First-principles data

When a single V adatom on Cu(111) is calculated with transition-state theory on r2SCAN+rVV10 (remark: this method missed its lab check on barriers; only a scale, as the barrier is under 3 kT), the rate constant k_hop(25 °C) per path, easiest direction is 4.2e+11 s⁻¹, the rate constant k_hop(100 °C) per path, easiest direction is 5.7e+11 s⁻¹, the rate constant k_hop(250 °C) per path, easiest direction is 7.9e+11 s⁻¹ and the rate constant k_hop(400 °C) per path, easiest direction is 9.4e+11 s⁻¹.

When a free-standing (101) film of 6 cation layers cut from anatase (I41/amd) TiO2 (2×1 cell, bare, doped with 1 Y for Ti and 1 interstitial H per 39 Å² cell, dopants in the middle layers) is calculated with LDA on r2SCAN+rVV10 geometries (remark: not checked against measurements), the solution energy (taking up bixbyite Y2O3 and H2O and giving off rutile TiO2) is 0.379 eV per Y and the absolute change in vacuum-level offset upon doping is 0.12 eV.